DFT results

Cd6S3Te2Se (P31m) by PBE → calculated widest gap near the Fermi level 0.295 eV, calculated gap between filled and empty levels 0.295 eV
InGaAl2N4 (R3m) by PBE0 → calculated widest gap near the Fermi level 2.788 eV, calculated gap between filled and empty levels 2.788 eV